AsGaIn4P4 (I-4m2, tetragonal) (under an applied pressure of 0.5 GPa) was studied in GGA-PBEsol, where its lowest zone-center optical phonon frequency (negative if imaginary) equals 45.26 cm⁻¹. Within PET-OMAD-S (machine-learned potential), C4Si2VW (P3m1, trigonal) is found to have a lowest zone-center optical phonon frequency (negative if imaginary) of 82.49 cm⁻¹. Within MACE-MPA-0 (machine-learned potential), Heusler AlRu2Ta is found to have a lowest zone-center optical phonon frequency (negative if imaginary) of 177.6 cm⁻¹. Al2Sc (P6/mmm, hexagonal) was studied in HSE06, where its lowest zone-center optical phonon frequency (negative if imaginary) equals 147.6 cm⁻¹. Within PET-OMat-S (machine-learned potential), PdZn2 (P-3m1) is found to have a lowest zone-center optical phonon frequency (negative if imaginary) of 81.39 cm⁻¹. Within r²SCAN, Ga3O6Sc (R-3, rhombohedral) is found to have a lowest zone-center optical phonon frequency (negative if imaginary) of 67.79 cm⁻¹, a mean electronic dielectric constant ε∞ of 4.213, a directionally averaged long-wavelength refractive index of 2.053 and an optical birefringence (extraordinary minus ordinary) of -0.030. Within GGA-PBEsol, CuNiRuTa (Pmmm, orthorhombic) is found to have a lowest zone-center optical phonon frequency (negative if imaginary) of 146.6 cm⁻¹. Within r²SCAN, BeCd4SeTe4 (Imm2, orthorhombic) is found to have a lowest zone-center optical phonon frequency (negative if imaginary) of 25.52 cm⁻¹. Within GGA-PBEsol, CaIn2Te4 (I-4, tetragonal) is found to have a lowest zone-center optical phonon frequency (negative if imaginary) of 47.35 cm⁻¹, a mean electronic dielectric constant ε∞ of 9.227 and a directionally averaged long-wavelength refractive index of 3.038. Within SevenNet-0 (machine-learned potential), Ba2CdF2Te2 (P-4m2, tetragonal) (in the unit cell of Ba2ZnTe2F2) is found to have a lowest zone-center optical phonon frequency (negative if imaginary) of 42.00 cm⁻¹. Within HSE06, CdCs2F6Na (Fm-3m, cubic) (under biaxial strain of +3.6% in the (001) plane) is found to have a lowest zone-center optical phonon frequency (negative if imaginary) of 60.57 cm⁻¹. Within GGA-PBEsol, C5Mo2Si3 (R3m, rhombohedral) (-0.5% axial strain in the [0001] direction) is found to have a lowest zone-center optical phonon frequency (negative if imaginary) of 70.17 cm⁻¹.